Li3NaSiO4 (I4/m) by r2SCAN => enthalpy of formation -2.5 eV per atom